PBEsol gives PbAgCsF$_6$ (P312) an elastic constant C33 of 20.05 GPa, an elastic constant C44 of 8.62 GPa, a Poisson's ratio (Hill average) of 0.371, a longitudinal speed of sound in a polycrystal of 2.443 km/s, a transverse speed of sound in a polycrystal of 1.107 km/s and an elastic Debye temperature of 132.1 K.
PBEsol gives AuInAg2 (P4/mmm) an elastic constant C33 of 111.8 GPa, an elastic constant C44 of 31.12 GPa, a Poisson's ratio (Hill average) of 0.426, a longitudinal speed of sound in a polycrystal of 3.207 km/s, a transverse speed of sound in a polycrystal of 1.149 km/s and an elastic Debye temperature of 148.1 K.
PBEsol predicts that SnZn$_2$La$_3$ (P4/mmm) has an elastic constant C33 of 76.52 GPa, an elastic constant C44 of 36.16 GPa, a Drude plasma energy (mean over directions) of 3.773 eV, a Drude plasma energy (in the basal plane) of 3.828 eV, a Drude plasma energy (along c) of 3.661 eV and a resistivity times mean free path, ρλ (mean over directions) of 15.84 10⁻¹⁶ Ω m².
r2SCAN predicts that Al$_2$ZnNiCa (I4mm) has an elastic constant C33 of 115.3 GPa, an elastic constant C44 of 41.84 GPa, a Poisson's ratio (Hill average) of 0.305, a longitudinal speed of sound in a polycrystal of 5.514 km/s, a transverse speed of sound in a polycrystal of 2.919 km/s and an elastic Debye temperature of 371.4 K.
PBEsol gives TaAu5 (P-62m) an elastic constant C33 of 290.3 GPa, an elastic constant C44 of 38.13 GPa, a Drude plasma energy (mean over directions) of 4.283 eV, a Drude plasma energy (in the basal plane) of 4.345 eV, a Drude plasma energy (along c) of 4.155 eV and a resistivity times mean free path, ρλ (mean over directions) of 16.66 10⁻¹⁶ Ω m².
PBEsol predicts that Al$_9$RuMo$_2$ (P312) has an elastic constant C33 of 259.6 GPa, an elastic constant C44 of 94.77 GPa, a Poisson's ratio (Hill average) of 0.260, a longitudinal speed of sound in a polycrystal of 7.103 km/s, a transverse speed of sound in a polycrystal of 4.048 km/s and an elastic Debye temperature of 544.9 K.
PBEsol gives ScTa2Zn6 (P6/mmm) an elastic constant C33 of 230.6 GPa, an elastic constant C44 of 87.90 GPa, a Poisson's ratio (Hill average) of 0.236, a longitudinal speed of sound in a polycrystal of 5.089 km/s, a transverse speed of sound in a polycrystal of 2.991 km/s and an elastic Debye temperature of 398.0 K.
PBEsol predicts that AlRbSe$_2$ (I4/mcm) has an elastic constant C33 of 88.47 GPa, an elastic constant C44 of 13.56 GPa, a Poisson's ratio (Hill average) of 0.248, a longitudinal speed of sound in a polycrystal of 3.336 km/s, a transverse speed of sound in a polycrystal of 1.931 km/s and an elastic Debye temperature of 212.0 K.
PBEsol predicts that Cs$_2$POF$_5$ (I4mm) has an elastic constant C33 of 28.04 GPa, an elastic constant C44 of 7.10 GPa, a Poisson's ratio (Hill average) of 0.341, a longitudinal speed of sound in a polycrystal of 2.669 km/s, a transverse speed of sound in a polycrystal of 1.313 km/s and an elastic Debye temperature of 163.6 K.
PBEsol gives Al$_3$Co$_2$Ag (P4/mmm) an elastic constant C33 of 160.0 GPa, an elastic constant C44 of 86.50 GPa, a Poisson's ratio (Hill average) of 0.305, a longitudinal speed of sound in a polycrystal of 6.034 km/s, a transverse speed of sound in a polycrystal of 3.198 km/s and an elastic Debye temperature of 454.7 K.
PBEsol gives WZn$_2$MgN$_4$ (I$\bar{4}$2m) an elastic constant C33 of 189.5 GPa, an elastic constant C44 of 80.71 GPa, a Poisson's ratio (Hill average) of 0.316, a longitudinal speed of sound in a polycrystal of 5.922 km/s, a transverse speed of sound in a polycrystal of 3.070 km/s and an elastic Debye temperature of 442.9 K.
PBEsol gives BaMgAu2Al2 (P-3m1) an elastic constant C33 of 95.05 GPa, an elastic constant C44 of 22.30 GPa, a Poisson's ratio (Hill average) of 0.290, a longitudinal speed of sound in a polycrystal of 3.798 km/s, a transverse speed of sound in a polycrystal of 2.064 km/s and an elastic Debye temperature of 242.3 K.
PBEsol predicts that AgK$_2$Cs$_3$Sb$_2$ (R$\bar{3}$m) has an elastic constant C33 of 38.50 GPa, an elastic constant C44 of 5.12 GPa, a Poisson's ratio (Hill average) of 0.274, a longitudinal speed of sound in a polycrystal of 2.477 km/s, a transverse speed of sound in a polycrystal of 1.381 km/s and an elastic Debye temperature of 133.8 K.
rVV10 gives HfZrPtTe6 (P3m1) an elastic constant C33 of 41.64 GPa, an elastic constant C44 of 16.19 GPa and a Poisson's ratio (Hill average) of 0.251.
vdW-DF2 predicts that SnLuSbO$_6$ (P312) has an elastic constant C33 of 158.1 GPa, an elastic constant C44 of 82.31 GPa, a Poisson's ratio (Hill average) of 0.272, a longitudinal speed of sound in a polycrystal of 5.779 km/s, a transverse speed of sound in a polycrystal of 3.233 km/s and an elastic Debye temperature of 447.5 K.
PBEsol gives Al$_2$CS (I$\bar{4}$2d) an elastic constant C33 of 169.6 GPa, an elastic constant C44 of 94.21 GPa, a Poisson's ratio (Hill average) of 0.260, a longitudinal speed of sound in a polycrystal of 8.766 km/s, a transverse speed of sound in a polycrystal of 4.991 km/s and an elastic Debye temperature of 667.0 K.